{"compound": "HfPt4S2Se8", "space_group": "Cm", "system": "sheet, 2 layers", "method": "HSEsol", "calculated energy gap [eV]": 1.02}